Simulation summary

| formula | symmetry | theory | computed energy gap [eV] | lab value |
|---|---|---|---|---|
| Pb16Ti7SnO32 | Cm | r²SCANh | 3.38 | - |
| CuIn2AsTe2 | Cc | r²SCAN+rVV10 | 0.22 | - |
| TlBa<sub>3</sub>I<sub>7</sub> | Cmcm, #63 | DFT-HSE06 | 4.21 | - |
| CuGa<sub>2</sub>AsSe<sub>2</sub> | I-4m2, #119 | DFT-HSE06 | 0.94 | - |
| cubic ZrO<sub>2</sub> | - | DFT-HSE06 | 5.00 | band gap 5.8 eV (cubic fluorite, indirect) |
| BaV<sub>3</sub>O<sub>8</sub> | P2<sub>1</sub>/m, #11 | DFT-HSE06 | 2.98 | - |
| Li<sub>3</sub>Mg<sub>2</sub>SbO<sub>6</sub> | C2/m, #12 | DFT-HSE06 | 5.75 | - |
| SnNbO<sub>4</sub> | C2/c, #15 | DFT-HSE06 | 2.59 | - |
| Be<sub>2</sub>Sn<sub>2</sub>As<sub>3</sub>P | C2, #5 | r²SCANh | 1.46 | - |
| Li<sub>2</sub>PbGeS<sub>4</sub> | I-42m, #121 | an optimally tuned hybrid with spin-orbit coupling | 2.44 | band gap 2.41 eV (tetragonal) |
| LiSrAs | Pnma, #62 | DFT-HSE06 | 1.73 | - |
| LiTa3O8 | C2/c | DFT-HSE06 | 4.99 | - |
| NiSb<sub>2</sub>O<sub>4</sub> | P4<sub>2</sub>/mbc, #135 | DFT-HSE06 | 3.05 | - |
| BaCu4S4 | I4/m | DFT-HSE06 | 0.00 | - |
| InAl7Ge8O28 | P1 | DFT-HSE06 | 5.27 | - |
| β-PbO | - | G0W0 with spin-orbit coupling | 3.08 | band gap 2.8 eV (massicot) |